Computed values

## hexagonal TaN (space group No. 187), In diffusing by the vacancy mechanism, occupying the N lattice site, associated with a missing N atom
r²SCAN results
remark: a structure wasn't relaxed in its final electronic state
Bader charge of In (in the lowest state): -0.76 e
magnetic moment of In (in the lowest state): 0 μB
relaxation volume (in the lowest state): 20.4 Å³
shortest In-Ta distance (in the lowest state): 2.41 Å
shortest In-N distance (in the lowest state): 2.94 Å

## hydroxylated α-Al2O3(0001), with 15.3 bridging OH per nm², In atom (in CH3In; bonded to C, and to 3 O of the surface) of the adsorbed product of the step O-H* + O-InMe2* → (O)2InMe* + CH4 (earlier: InMe3 binds at O-H and loses Me as CH4), coverage 0.73 per nm²
r2SCAN on r2SCAN+rVV10 geometries results
remark: the product may have lower forms
Bader charge of In (ground state): 1.66 e
Bader charge of In (with the core hole, counting its charge): 2.11 e
adsorbate's gain of Bader electrons with the core hole (which overstates the charge transfer): 0.34

## tetragonal TiAlN2 (space group No. 141), diffusion of interstitial In, ordered phase of the alloy
r²SCAN results
Bader charge of In (at the transition state): 0.77 e
magnetic moment of In (at the transition state): 0 μB
relaxation volume (at the transition state): 33.5 Å³
shortest In-N distance (at the transition state): 1.98 Å
shortest In-Al distance (at the transition state): 2.35 Å
shortest In-Ti distance (at the transition state): 2.42 Å

## cubic InP (space group No. 216), Hf_In defect, charge +1, atom: In with 4 P at 2.55 to 2.60 Å, 4.2 Å from the defect
r²SCAN results
Bader charge of In (ground state): 0.83 e
change in the Bader charge of In (from the perfect crystal): 0.01 e

## clean (111) facet of bixbyite-structured In2O3, surface In atom (bonded to 5 O, and to O of the adsorbate; 0.9 Å below the adsorbate-free surface's top heavy atom) beside intact adsorbed acetic acid, coverage = 0.56/nm2
r2SCAN on r2SCAN+rVV10 geometries results
remark: at best metastable, as a reacted form is lower
Bader charge of In (ground state): 1.93 e
Bader charge of In (with the core hole, counting its charge): 2.37 e

## bare In0.5Ga0.5As(110), surface In atom (bonded to 3 As, and to 2 F of the adsorbate; 2.4 Å below the adsorbate-free surface's top heavy atom) beside reacted ClF3 (split into Cl (on As and In), F (on Ga), F (on In) and F (on Ga and In)), coverage 0.69 per nm²
r2SCAN on r2SCAN+rVV10 geometries results
remark: the alloy is an ordered stand-in; other products may be lower
Bader charge of In (ground state): 1.26 e
Bader charge of In (with the core hole, counting its charge): 1.44 e

## HfN (space group Fm-3m), In migration by the vacancy mechanism, on N's site, paired with a vacancy of N
r²SCAN results
Bader charge of In (in the lowest state): -1.45 e
magnetic moment of In (in the lowest state): 0 μB
relaxation volume (in the lowest state): 20.4 Å³
shortest In-Hf distance (in the lowest state): 2.51 Å
shortest In-N distance (in the lowest state): 3.22 Å